Q: What does DFT-r2SCAN give for rhombohedral Y2CSe(10-14) (R-3m)?
A: The ionization energy is 3.8 eV.

Q: What does DFT-HSE06 give for monoclinic indium tungstate (Pm)?
A: The calculated bandgap is 5.8 eV.